First-principles data

compound  symmetry  functional  K0 [GPa]
BaCaAuSb  F-43m, no. 216  DFT-PBEsol  43